Calculated properties

Calculations on O2 Sc1 in C2/m, no. 12 (+1.2% biaxial strain parallel to (001)) with DFT-PBEsol yield a volume of 10.5 Å³/atom.

Calculations on La1 N2 O1 Ta1 in P3221, no. 154 with MACE-MPA-0 (machine-learned potential) yield a bulk modulus of 202 GPa.

With DFT (r2SCAN), we obtain for NaSr2Fe2N3 in C2/c (-1.5% uniaxial strain along [100]) (remark: doubtful) a hole mass (harmonic mean over directions) of 1.220 m_e.

Calculations on ZnGa2O4 spinel (+1.5% biaxial strain parallel to (001)) with TASK (remark: doubtful) yield a hole mass (harmonic mean over directions) of 1.602 m_e.

Calculations on ordered Hg0.4Mg0.6Se in R3m, no. 160 with PBEsol+D3 (remark: doubtful: it includes the strain energy of another functional's geometry) yield a formation energy of -0.82 eV/atom.

With MACE-MPA-0 (machine-learned potential), we obtain for Fe2 Mn3 Ni2 in Imm2, no. 44 (remark: without LO-TO splitting) a highest zone-center phonon frequency of 207 cm-1.

With WC, we obtain for Au2 Ga1 Zn1 in P63/mmc, no. 194 (remark: doubtful: it includes the strain energy of another functional's geometry) a formation energy of -0.15 eV/atom.

Calculations on CoPt2Al2 in Imm2 (on the lattice of CoAg2Al2) with DFT-PBEsol yield a density of states within about 0.2 eV of the Fermi level of 0.909 states/eV per atom, a spin polarisation near the Fermi level of -42.53 % and a largest spin moment on one atom of 0.755 μB.